With r²SCAN+rVV10, we obtain for acetic acid adsorbed on Ge(100)-(2×1), with one Cl on each dimer atom (coverage 0.78 per nm², intact) (remark: not checked against measurements) an adsorption energy E<sub>ads</sub> (negative = exothermic) of -0.54 eV. Calculations on a dangling bond of N3≡Ga• type near the GaN(0001)/Al<sub>2</sub>SiO<sub>5</sub> interface (0.9 Å into the GaN from interface 1, the Ga face, (0001), of GaN against Al2SiO5, total charge 0, reaction: Ga• + H2 → Ga-H + H) with r²SCAN+rVV10 (remark: one path at one site in one model; the end was held apart, and is no minimum; the released atom ends up bonded, not free; not checked against measurements) yield a relative energy of the final state (zero: separated neutral dangling bond and H<sub>2</sub> gas molecule) of 1.34 eV. Calculations on the elementary step MoOCl<sub>4</sub>* + SiCl<sub>3</sub>* → MoOCl<sub>3</sub>* + SiCl<sub>4</sub>* on Si-terminated Mo<sub>3</sub>Si(110) with harmonic transition-state theory on r²SCAN+rVV10//rev-vdW-DF2 (remark: the same calculation in rev-vdW-DF2 missed its lab check on barriers) yield a log10 of the forward rate coefficient in s⁻¹ per surface site at 200 °C, for unit coverages of the reactants of 5.0, a log10 of the forward rate coefficient in s⁻¹ per surface site at 300 °C, for unit coverages of the reactants of 6.4, a log10 of the forward rate coefficient in s⁻¹ per surface site at 400 °C, for unit coverages of the reactants of 7.3 and a log10 k<sub>b</sub> (s⁻¹ per site, unit coverages) at 300 °C of 11.3. With r²SCAN on r²SCAN+rVV10 geometries, we obtain for intact adsorbed AlMe3 on Si(100)-(2×1), with one OH and one H on each dimer, and every OH on the same side of the row (coverage 0.85 per nm²) (remark: at best metastable, as a reacted form is lower) a ΔE<sub>vac</sub> relative to the adsorbate-free surface of 0.62 eV. Calculations on a freestanding (111) thin film (t = 1.19 nm) of gold (Fm-3m) (5 atomic layers, 300 K, current along [10-1]) with RPBE on rescaled r²SCAN geometries (remark: not checked against measurements) yield a ballistic electrical conductance per unit transverse length of 14.1 G₀/nm, a G<sub>ballistic</sub>/A of 0.900 ×10¹⁵ S/m², a ballistic conductance per area normalized to the bulk value of 1.03 and a conductivity normalised by its bulk value at the same constant τ of 0.998. With r²SCAN+rVV10, we obtain for the removal of one surface atom as InBr3(g) on initially bare InP(110), after adsorbing 6.1 HBr per nm² (1.47 nm² cell) (remark: not checked against measurements; a rebuilt layer, which a real surface needn't reach; an upper bound) a lowest-energy removal cost among the sites examined, any ligands taken off the surface of 1.87 eV. Calculations on a freestanding (110) thin film (t = 0.44 nm) of elemental silver (Fm-3m) (3 atomic layers, 300 K, current along [1-10]) with PBEsol + non-self-consistent spin-orbit coupling on rescaled r²SCAN geometries (remark: not checked against measurements) yield a ballistic conductance per width G/W at -0.2 eV relative to the Fermi level of 5.48 G₀/nm, a ballistic conductance per width G/W at -0.1 eV relative to the Fermi level of 5.58 G₀/nm, a ballistic conductance per width G/W at +0.1 eV relative to the Fermi level of 5.76 G₀/nm and a ballistic conductance per width G/W at +0.2 eV relative to the Fermi level of 5.84 G₀/nm. Calculations on the loss of one H atom from adsorbed CH<sub>3</sub>C(CH<sub>2</sub>)CH<sub>2</sub> to the W(110) surface, leaving CH<sub>3</sub>C(CH)CH<sub>2</sub>* and H* with harmonic transition-state theory on rev-vdW-DF2 (remark: this method missed its lab check on barriers) yield a 200 °C forward rate constant, log10(k/s⁻¹) of 10.3, a 300 °C forward rate constant, log10(k/s⁻¹) of 10.9, a 400 °C forward rate constant, log10(k/s⁻¹) of 11.3 and a log10 k<sub>b</sub> (s⁻¹ per site, unit coverages) at 300 °C of 5.8. Calculations on the reaction Hf* + 4 F* + SiH4(g) → HfHF3(g) + SiH3F(g) at the added Hf atom (originally bonded to 6 F) on HfF4(100) with one added HfF4 unit (1.52 nm² cell) with HSE06-D3(BJ)//r²SCAN+rVV10 (remark: r2SCAN+rVV10 missed its lab check on which materials etch) yield a net reaction energy per atom removed of 2.65 eV. With rev-vdW-DF2//r²SCAN+rVV10, we obtain for the etch reaction Cu(s) + HCl(g) + 2 PMe3(g) → CuCl(PMe3)2(g) + 0.5 H2(g) of bulk copper (Fm-3m) (remark: only r2SCAN+rVV10 has a lab check's verdict) a net reaction energy per atom removed of -1.05 eV. Calculations on an additional N atom in a-Ti<sub>37</sub>Al<sub>27</sub>C<sub>36</sub> (in one cell, at the most stable site, with nearby atoms Al 1.93, Ti 2.08, Ti 2.10, Ti 2.17, Ti 2.24, Ti 2.25 Å away, without zero-point energy) with r²SCAN (remark: not checked against measurements; a learned potential made the glass) yield a lowest site solution energy per atom referenced to gaseous N<sub>2</sub> of -2.62 eV. Calculations on the reaction Rh(acac)* + O* → Rh* + CH3C(O)2CHC(CH3)O* on Rh(211) (acac: acetylacetonate) with harmonic transition-state theory on rev-vdW-DF2 (remark: this method missed its lab check on barriers) yield a log10 of the forward rate coefficient in s⁻¹ per surface site at 200 °C, for unit coverages of the reactants of -4.4, a log10 of the forward rate coefficient in s⁻¹ per surface site at 300 °C, for unit coverages of the reactants of -1.4, a log10 of the forward rate coefficient in s⁻¹ per surface site at 400 °C, for unit coverages of the reactants of 0.7 and a log10 k<sub>b</sub> (s⁻¹ per site, unit coverages) at 300 °C of 7.6.